crystal & system & theory & remark & ΔE$_B$(Ru 3d5/2) relative to the substrate line [eV] & ΔBE_initial(Ru 3d5/2) vs. substrate peak [eV] & Ru 3d5/2 final-state shift vs. the substrate line [eV] \\
\hline
clean RuAl(110) surface & surface Ru atom (bonded to 6 Al and 4 Ru, and to Xe of the adsorbate; level with the adsorbate-free surface's top heavy atom) beside reacted XeF2 (split into Xe (on Ru), F (on Al) and F (on Al and Ru)), adsorbate coverage of 1.00 per nm² & r2SCAN ΔSCF on r2SCAN+rVV10 geometries & its lab check passed, but had no case like this; other products may be lower & -0.09 & 0.00 & -0.09 \\